potassium nickel oxide (K₂NiO₂) (I4/mmm) / r2SCAN+U / K0: 34 GPa